Simulation summary

Calculations on a neutral Ga vacancy (site 3 of 4) in Ga4B3As7 (Cm) (42-atom cell) with DFT-PBEsol (remark: doubtful) yield a cell spin magnetic moment of 0.491 μB and a largest local magnetic moment (spin contribution) of 0.075 μB.
Calculations on an Ir_Ge center in wurtzite-derived magnesium germanium nitride (1/8 substitution) with DFT-PBEsol yield a cell spin magnetic moment of 1 μB and a largest local magnetic moment (spin contribution) of 0.442 μB.
With r²SCAN+rVV10, we obtain for a Zr_Ni center in ilmenite-type nickel titanium oxide (1/8 substitution) (remark: not the ground state) a cell spin magnetic moment of 12 μB and a largest local magnetic moment (spin contribution) of 1.606 μB.
With r²SCAN+rVV10, we obtain for a Va_O^{×} center (1-fold site) in KFeMo2O8 (P-3m1, no. 164) (periodic cell with 36 atoms) a cell spin magnetic moment of 13 μB and a largest local magnetic moment (spin contribution) of 3.933 μB.
With vdW-DF, we obtain for a Va_Br^{×} center (site 2 of 3) in ordered K0.4Li0.6Br (C2/m, no. 12) (periodic cell with 30 atoms) a cell spin magnetic moment of 1 μB and a largest local magnetic moment (spin contribution) of 0.300 μB.
Calculations on a S_O center in BaCuO6I (P312, no. 149) (dopant: S, 4.17%) with DFT-PBEsol yield a cell spin magnetic moment of 8 μB and a largest local magnetic moment (spin contribution) of 0.907 μB.
With DFT-r2SCAN, we obtain for vanadium replacing In in thortveitite-type indium pyrosilicate (1/6 substitution) a cell spin magnetic moment of 2 μB and a largest local magnetic moment (spin contribution) of 1.674 μB.
Calculations on Pb substituting for Li (next to 4 Li and 4 Si) in Li2MgSi (F-43m) (1 in 32) with optB86b-vdW (remark: doubtful) yield a cell spin magnetic moment of 0.004 μB and a largest local magnetic moment (spin contribution) of 0.000 μB.